DD-RSH-CAM gives LaErSc$_{2}$O$_{6}$ (Pmc2$_{1}$) (remark: 4f levels left out) a theoretical band gap E$_{g}$ of 7.49 eV.

r2SCAN+rVV10 gives TlAgMn$_{3}$Te$_{4}$ (Ima2) a theoretical band gap E$_{g}$ of 1.26 eV.

HSE06 predicts that MgGa$_{2}$GeN$_{4}$ (Pmn2$_{1}$) has a theoretical band gap E$_{g}$ of 3.64 eV.

r2SCAN+rVV10 gives Y4N3Br (R-3m) a theoretical band gap E$_{g}$ of 0.00 eV.